Simulation summary

Task: estimate the ωB97M-V/SMD//B3LYP-D4 result for the intermediate in the aqueous cleavage of the Si-N bond of SiCl(OH)2-NHSiH3 (a cluster model of nitride with leftover Cl) by HF2⁻ (3 further explicit waters, etchant at 1 mol/L, associative path; at this point: adduct).
Answer: Wiberg bond index of the Si–N bond to the leaving group 0.46, IAO partial charge of the central Si 1.80 e, IAO charge on the leaving N -0.96 e and Wiberg bond index of the newly formed Si–F bond 0.58

Task: estimate the r²SCAN result for As(P) in AlGa3P4 (space group P-43m, no. 215) (alloy with an ordered atomic arrangement).
Answer: Bader charge of the As atom in charge state 0 -1.12 e

Q: What does LDA on r2SCAN+rVV10 geometries give for a shorted capacitor of polar (Pca21) ZrO2 (001) between Mo(110) electrodes (8 cation planes thick, bcc Mo strained to fit the film, abrupt single-domain model, polarization counted from cubic fluorite, with 1/2 O removed and 1/2 N added for each outermost cation at its top interface, polarized away from the top interface) (remark: not checked against measurements)?
A: The Δ(E_CBM − E_F) at the top interface relative to the stoichiometric termination is -0.12 eV.

Q: What does PBEsol on r2SCAN geometries give for an excess Ir atom in BPSG with B:P:Si = 3:2:14 (cell average, taking the minimum-energy configuration from each cell) (remark: not checked against measurements; the glass is a bond-switching model; inside a band)?
A: The (2+/3+) charge transition level above the VBM is -0.14 eV.

Q: What does DD-RSH-CAM give for Ag(i) in Al8As7Sb (space group F-43m, no. 216) (alloy with an ordered atomic arrangement) (remark: a lower state may be missing; this method missed its lab check)?
A: The most positive stable charge is 1 e and the lowest stable charge state is 0.00 e.

Task: estimate the HSE06 ΔSCF result for an N atom (bonded to 3 Ga at 1.86 to 1.91 Å; 2.9 Å from the defect's centre; 1.0 Å into the GaN from the interface at the N face (000-1) of GaN) at an N vacancy (charge -1; 3.3 Å into the GaN from the interface at the N face (000-1) of GaN) in a stack of Si3N4 on the polar planes of GaN (remark: atoms' shifts narrowly missed their lab check; one small model of the interface).
Answer: N 1s core-level shift relative to the same atom in the defect-free structure -0.51 eV

Q: What does r²SCAN give for an ordered alloy with Sn on 1 of 16 Mo sites in Mo (space group Im-3m) (neutral Mo15Sn cell of symmetry Pm-3m, in tension along [100], other stresses relaxed)?
A: The transverse strain perpendicular to the loading direction and to [010] at 1% tensile strain is -0.3 %, the transverse strain perpendicular to the loading direction and to [010] at 2.5% tensile strain is -0.7 %, the transverse strain perpendicular to the loading direction and to [010] at 5% tensile strain is -1.4 %, the transverse strain perpendicular to the loading direction and to [010] at 7.5% tensile strain is -2.1 %, the transverse strain perpendicular to the loading direction and to [010] at 10% tensile strain is -2.8 % and the transverse strain perpendicular to the loading direction and to [010] at 12.5% tensile strain is -3.7 %.

Task: estimate the r²SCAN result for an O atom (bonded to 4 In; 2.95 Å from the defect) at an O vacancy with one H 3.4 Å away (charge -1; as H on metal; the missing O was bonded to 2 In, 1 Ga and 1 Zn; the metals nearest to the vacant site are In at 1.9 Å, In at 1.9 Å, In at 2.5 Å, Zn at 2.5 Å and Ga at 3.3 Å) in amorphous multicomponent oxide with In, Ga and Zn cations in a mole ratio of 3:1:1 (remark: not checked against measurements; a learned potential made the glass; metals trap two of the electrons, and in HSE06 such forms are almost never as stable as charge +1; without the cell's charged background, about 0.2 eV higher per unit of positive charge; with the core hole its sign may differ).
Answer: O 1s XPS binding energy shift (initial-state approximation) referenced to the mean of all O sites in the defect-free film 0.54 eV and change in the atom's initial-state O 1s binding energy on introducing the defect 0.04 eV

Q: What does harmonic transition-state theory on rev-vdW-DF2 give for the reaction SiCl4* → SiCl3* + Cl* on Si-terminated Mo3Si(110) precovered with 11.8 N per nm² (1.35 nm² cell) (remark: this method missed its lab check on clean surfaces' barriers; the surface itself rearranges; the layer rearranges into a higher form than its reference, and a lower one may exist; the layer rearranges into a lower form than its reference; the layer has a lower arrangement that the search missed; counts from the reactant's rearranged layer; may include a further rebuilding of the surface)?
A: The log10(k_rev/s⁻¹) at 300 °C, per site at unit coverages is -6.9.

Task: estimate the r2SCAN on HSE06 geometries result for a Ti(Hf)-Va(Si) pair in hafnon (HfO4Si) (charge -3, spin 1/2, about Cs symmetry, nucleus: O with 2 Hf at 2.05 to 2.12 Å and 1 O at 2.21 Å, with the most spin).
Answer: quadrupolar coupling constant χ of oxygen-17 -14.0 MHz and spin-up minus spin-down electron count in the atom's Voronoi cell 0.838 electrons

Task: estimate the HSE result for a Ga(Al)-Li(Al) pair in wurtzite AlN (space group P63mc, no. 186) (charge -1, spin 1/2, about Cs symmetry, nucleus: Ga with 4 N at 1.92 to 1.97 Å, part of the defect, 1.93 Å from the atom with the most spin).
Answer: ⁶⁹Ga quadrupolar coupling constant C_Q 17.6 MHz, asymmetry parameter η 0.35, spin-up minus spin-down electron count in the atom's Voronoi cell -0.006 electrons, site-projected net spin of s character (PAW sphere) -0.005 electrons, spin-up minus spin-down p occupation in the atom's PAW sphere -0.011 electrons and d contribution to the site's PAW-sphere spin magnetisation 0.008 electrons

Task: estimate the r2SCAN on r2SCAN+rVV10 geometries result for a Cl atom (in Cl3MoO; bonded to Mo, and to Ir of the surface) of reacted MoOCl4 (split into Cl3MoO (on Ir and O) and Cl (on Ir)) on p(2×2)-O/Ir(111) (0.25 ML, fcc hollow) (coverage 0.98 × 10¹⁴ cm⁻²) (remark: other products may be lower).
Answer: ground-state Bader charge of Cl -0.45 e, Bader charge on Cl in the core-hole state, including the charge of the hole 0.03 e and change in adsorbate Bader electron population from the ground state to the core-hole state (overestimates electron transfer) 0.71